Computed values

crystal; space group; case; functional; remark; result
a-In-Zn-O (cation ratio In:Zn = 5:1); -; "O atom (bonded to 2 In and 2 Zn; to 1 In and 2 Zn without the defect; 3.96 Å from the defect) at an O vacancy holding one H (charge +1; as H on metal; the missing O was bonded to 4 In; nearest metals In at 2.0 Å, In at 2.3 Å, In at 2.5 Å, In at 2.9 Å and Zn at 3.4 Å)"; r2SCAN; "not checked against measurements; a learned potential made the glass; without the cell's charged background, about 0.2 eV higher per unit of positive charge; with the core hole its sign may differ"; "ΔEB(O 1s, initial state) with respect to the pristine-film O average -0.15 eV; initial-state O 1s core-level shift (CLS) from the same atom's binding energy in the pristine structure 0.35 eV"
pseudomorphic Si0.5Ge0.5 on Si(001); -; "interstitial H (charge +1; 8.3 Å into the Si0.5Ge0.5 from the interface; nearest its centre are H at 0.0 Å, Si at 1.6 Å and Ge at 1.7 Å) in a stack"; PBEsol on HSE06 geometries; "atoms' shifts narrowly missed their lab check; one small model of the interface"; mean initial-state Si 2p core-electron binding energy shift (ΔCEBE) induced by the defect on 2 atoms lying 4.2 Å from its centre 0.24 eV
θ-Al2O3; C2/m; Hf on Al's site, on the Al site with 6 O neighbours at a mean 1.93 Å, net spin 0 μB at charge +1 and 1 μB at charge 0; HISS; this method missed its lab check; "(+/0) thermodynamic transition level above the valence band edge 6.45 eV; (+/0) thermodynamic transition level below the conduction band edge 1.38 eV"
a-In-Ga-O (cation ratio In:Ga = 3:1); -; "O atom (bonded to 4 In; 2.47 Å from the defect) at an O vacancy with one H 2.3 Å away (charge -1; as H on metal; the missing O was bonded to 3 In; the metals nearest to the vacant site are In at 1.3 Å, In at 2.0 Å, In at 2.5 Å, In at 3.7 Å and In at 3.8 Å)"; r2SCAN; "not checked against measurements; a learned potential made the glass; the structure isn't a minimum in HSE06; it may ionize in a larger cell; metals trap two of the electrons, and in HSE06 such forms are almost never as stable as charge +1; without the cell's charged background, about 0.2 eV higher per unit of positive charge; with the core hole its sign may differ"; "ΔEB(O 1s, initial state) with respect to the pristine-film O average -0.19 eV; initial-state O 1s core-level shift (CLS) from the same atom's binding energy in the pristine structure -0.11 eV"
BAs (F-43m) with Te on 6.25% of the As sites (2.3×10²¹ cm⁻³); -; periodic array of neutral dopants, at the undoped r2SCAN lattice, no spin-orbit coupling; r2SCAN; not checked against measurements; "band velocity renormalization v/v_undoped at the Fermi surface (corrected for Brillouin-zone folding) 0.99; Bloch character of the unfolded band at the Fermi energy 98 %; proportion of the band's wavefunction weight on Te sites at E = EF 9.7 %; band weight on replaced host atom (undoped, at FS) 3.4 %"
H/GaN(0001); -; neutral Ca atom on Ga's site, 0.75 ML H coverage, 1.05 nm² surface cell; r2SCAN+rVV10; "this method missed its lab check; includes a rearrangement of the surface; may include the trapping of the dopant's carrier; other bonds change too; the polar slab has an unscreened field"; segregation energy from the fifth atomic layer to a covered top-layer site (negative if favourable) -1.93 eV
reaction CH3OH* → CH3* + OH* on Ru(0001) precovered with 1.3 cod per nm²; -; 1.59 nm² cell, cod: 1,5-cyclooctadiene; r2SCAN+rVV10//rev-vdW-DF2; "the same calculation in rev-vdW-DF2 missed its lab check on clean surfaces' barriers; the clean surface's cell may differ in width"; change in apparent activation energy relative to the clean surface, both measured from the gas phase -0.10 eV
monoclinic hafnium(IV) oxide; P21/c; osmium dopant on a hafnium site (OsHf), charge -1, spin 1/2, about C1 symmetry, nucleus: Os with 6 O at 2.01 to 2.21 Å, part of the defect and with the most spin; DD-PBE0 on HSE06 geometries; -; net spin within the atom's Voronoi cell 0.815 electrons
reaction Cu(iPr-amd)* → Cu* + iPr-amd* on Al-terminated θ-CuAl2(001) precovered with 1.1 iPr-amd per nm²; -; 1.83 nm² cell, iPr-amd: N,N'-diisopropylacetamidinate; RPBE//rev-vdW-DF2; "the barrier may be too high, as the path starts above the reactants' lowest state; the saddle has no imaginary mode on a rigid slab; the surface itself rearranges; the layer rearranges into a higher form than its reference, and a lower one may exist"; "activation barrier relative to the adsorbed reactant 1.06 eV; transition-state energy relative to the gas-phase reactant -1.12 eV; change in apparent activation energy relative to the clean surface, both measured from the gas phase 0.98 eV"
H2O2 oxidation of the Si–H bond in Si(OSiH3)(SiH3)2-H in water in the presence of NH3 (cluster model of native oxide on Si); -; 3 additional explicit water molecules, 1 M preassociated etchant, stepwise oxidation; PBE0-D3(BJ)/SMD//B3LYP-D4; this method missed its lab check; "Gibbs free energy of association of the separated reactants into the reactant complex at 25 °C 26.5 kJ mol⁻¹; Gibbs energy of activation for TS1 measured from the separated reactants (Si-O formation and H transfer, 25 °C) 34.8 kJ mol⁻¹; ΔG of the adduct intermediate with respect to the separate reactants at 25 °C 31.3 kJ mol⁻¹; Gibbs free energy of TS2 (H–O formation, Si–H and O–O cleavage, H transfer) relative to the separated reactants at 25 °C 65.8 kJ mol⁻¹; ΔG(separated reactants → product complex) at 25 °C -418.3 kJ mol⁻¹"
amorphous Ga-Zn oxide (Ga:Zn = 1:1); -; "O atom (bonded to 1 Ga and 2 Zn; 2.78 Å from the defect) at interstitial H (charge -1; as H on metal; nearest metals Zn at 1.7 Å, Zn at 1.8 Å, Zn at 2.3 Å, Zn at 2.4 Å and Zn at 2.7 Å)"; r2SCAN; "such values missed their lab check; a learned potential made the glass; usually not the lowest form at this charge; includes a lasting rearrangement of the glass"; "¹⁷O quadrupole coupling C_Q (eQV_zz/h) 5.04 MHz; electric field gradient asymmetry parameter 0.33"
gas-phase dissociative ionization e⁻ + ZrH(vinyl)3 → Zr(vinyl)3 + H⁺ + 2 e⁻; -; -; r2SCAN-D4//ωB97X-D3(BJ); not checked against measurements; minimum energy thermochemically required for the reaction at 0 K 16.49 eV
amorphous W2C with one added Pt atom; -; relaxed from the largest voids, site-averaged; r2SCAN; "this method missed its lab check; a learned potential made the glass; an estimate, as the glass settled further at some sites; single hops understate the barrier to diffusion"; saddle-point solution energy of the lowest-barrier hop vs. bulk Pt 2.91 eV
Al-terminated D0₂₃-ZrAl3(110) with adsorbed Al(CH3CH(CH2)CH3)Cl2; -; -; optB88-vdW//rev-vdW-DF2; the same calculation in rev-vdW-DF2 missed its lab check; "binding energy to the surface (negative if bound) -2.12 eV; formation energy relative to Al(s), CH4(g), HCl(g) and H2(g) -1.98 eV"
zinc-blende Si0.5Ge0.5; -; yttrium dopant on a silicon site (YSi), ordered alloy, charge state 0, S = 1/2, approximately Cs symmetry; DD-PBE0 on HSE06 geometries; sensitive to the k-mesh; "spin population summed over all Ge atoms 0.62 electrons; spin population summed over all Si atoms 0.31 electrons; spin population summed over all Y atoms 0.08 electrons"
trinickel silicide; Pm-3m; chemical (antisite) disorder, LRO parameter S = 0.74 (S = 1 ordered, S = 0 random), ferromagnetic starting moments, static lattice, direction-averaged; r2SCAN + Kubo-Greenwood on PBEsol geometries; "not checked against measurements; unreliable and perhaps mostly an artifact, as the method gives even the perfect crystal a sizable resistivity; the host has few or slow carriers, so it may be off severalfold; this functional tends to overestimate metals' moments"; "ρ0↑ (↑ = spin parallel to the starting moments) 250 μΩ-cm; spin-down residual resistivity (spin antiparallel to the initial moments) 300 μΩ-cm"
β-trisilicon tetranitride; -; pair made of a carbon dopant on a silicon site and a germanium dopant on a silicon site (CSi–GeSi), charge -1, spin 1/2, about C1 symmetry, nucleus: Si with 4 N at 1.72 to 1.75 Å, 2.75 Å from the atom with the most spin; PBEsol on HSE06 geometries; the isotropic part lacks core polarization; "isotropic HFCC of ²⁹Si -39.7 MHz; anisotropic ²⁹Si hyperfine constant b (A∥ = a + 2b) -1.81 MHz"
aqueous cleavage of the Sn-O bond of Sn(CH3)(OH)2-OSn(OH)2CH3 (a cluster model of a tin-oxo resist) by HF with H3O⁺; -; explicit solvation by 3 extra waters, 1 molar etchant in preassociated form, bond from metal to entering group formed first; r2SCAN-D4/SMD//B3LYP-D4; "this method missed its lab check; the vibrations don't confirm a saddle; includes the metal's uptake of water; the metal may hold too few waters; forms with a further bridge, which can be much lower, were left out"; Gibbs energy of activation for TS1 measured from the separated reactants (Sn-F formation and H transfer, 25 °C) -51.8 kJ mol⁻¹
Si vacancy with N in place of C beside it near the interface of SiO2 on the polar faces of 4H-SiC; -; 3.2 Å inside 4H-SiC from interface 1, SiO2/4H-SiC on the (0001) Si face; r2SCAN; "one site in one model; a metastable level in HSE06; the defect moves or rebonds away from this site; includes a wider rearrangement of the stack; its rebonding leaves an atom further out short of a bond; the same calculation in HSE06 missed its lab check"; "thermodynamic transition level ε(+3/+2) relative to the 4H-SiC valence band maximum 0.14 eV; thermodynamic transition level ε(+2/+1) relative to the 4H-SiC valence band maximum 0.26 eV"
H2O + Sc(OH)2(NHScF(OH)(H2O))(H2O) → Sc(OH)2(NH2)(H2O) + ScF(OH)2(H2O) in aqueous solution; -; undissociated solutes at 1 mol L⁻¹ in pure water, no explicit solvent molecules; r2SCAN-D4/SMD//B3LYP-D4; checked against only a few measurements; free-energy change ΔG from reactants to products at 25 °C -46.7 kJ mol⁻¹
bare rutile GeO2(110); -; ordered monolayer of the amine C8H19N (R-NH2 → RNH2*, R = octyl), 3.74 molecules per nm², 2 per cell; optB88-vdW on rev-vdW-DF2 geometries; "not checked against measurements; sensitive to the slab's thickness"; average reaction energy per adsorbate (uncoated surface and gas as reference, negative = favourable) -2.45 eV
the reaction Ni(CH3N(CH3)CH2CHN(CH3)CH3)* → Ni* + CH3N(CH3)CH2CHN(CH3)CH3* on Ni/Si-terminated NiSi(010) (axes b < a < c); -; -; harmonic transition-state theory on r2SCAN+rVV10//rev-vdW-DF2; the same calculation in rev-vdW-DF2 missed its lab check on barriers; "log10 of the rate constant of the forward reaction in s⁻¹ at 200 °C 4.1; log10 of the rate constant of the forward reaction in s⁻¹ at 300 °C 5.9; log10 of the rate constant of the forward reaction in s⁻¹ at 400 °C 7.2; lg(k_rev/s⁻¹) at 300 °C, site-normalised, unit coverages 5.9"
wurtzite aluminium nitride; P63mc; sodium dopant on an aluminum site (NaAl), charge +1, spin 3/2, about C3v symmetry, nucleus: Al with 4 N at 1.86 to 1.90 Å, 3.22 Å from the atom with the most spin, mean of 3 alike; DD-PBE0 on HSE06 geometries; -; "²⁷Al CQ -2.87 MHz; net spin within the atom's Voronoi cell -0.003 electrons"
a-In-Ga-O (cation ratio In:Ga = 2:1); -; "O atom (bonded to 3 In and 1 Ga; 3.02 Å from the defect) at interstitial H (charge -1; as a hydroxyl; nearest metals In at 2.4 Å, In at 2.5 Å, In at 2.5 Å, In at 2.9 Å and Ga at 3.2 Å)"; r2SCAN; "such values missed their lab check; a learned potential made the glass; it may ionize in a larger cell; metals trap two of the electrons, and in HSE06 such forms are almost never as stable as charge +1; includes a lasting rearrangement of the glass"; "¹⁷O quadrupole coupling C_Q (eQV_zz/h) -2.46 MHz; electric field gradient asymmetry parameter 0.23"